Simulation summary

Compound & Case & Theory & Remark & Energy difference from the monoclinic phase, E − E_monoclinic [meV per formula unit] \\
\hline
titanium-doped tetragonal-phase Hf0.5Zr0.5O2 (P42/nmc), doping level 37.5% of cation sites & fully relaxed, single Ti12Hf10Zr10O64 SQS & LDA & the same calculation in r2SCAN+rVV10 missed its lab check; the tetragonal cell is distorted, and is tetragonal only on average & 70.2 \\
Sn:ZrO2 in the antipolar Pbca phase, 37.5 cation% Sn & fully relaxed, single Zr20Sn12O64 SQS & r2SCAN & not checked against measurements; the monoclinic phase is strongly distorted & 77.9 \\